Calculated properties

compound & space group & method & result \\
\hline
Au8 Nb1 S16 Sc7 & C2/m & r2SCAN & K$_{0}$ 71 GPa \\
Y1 Zn5 & P6/mmm & r2SCAN & total magnetic moment per atom 0.00 μ_B/atom \\
Al1 Ir3 Pr2 & R$\bar{3}$m & r2SCAN & ρ$_{calc}$ 12.92 g cm⁻³; energy relative to the most stable decomposition products 1 meV/atom; electronic DOS g(E$_{F}$) 0.42 per eV per atom \\
Al4 Ga1 Sb5 & R3m & r2SCAN & total magnetic moment per atom 0.00 μ_B/atom \\
Ge1 N1 Ta3 (130) & Cmcm & r2SCAN & surface energy σ 1.31 J/m2 \\
Cd3 Cl2 O2 & P2$_{1}$/c & r²SCAN+rVV10 & total magnetic moment per atom 0.00 μ_B/atom \\
TiNiSi-type NbOsSi (112) & - & r2SCAN & surface energy σ 2.41 J/m2 \\
CuNb2S4 & P3m1 & r²SCAN+rVV10 & shear modulus of elasticity 35 GPa; modulus of elasticity in tension 91 GPa \\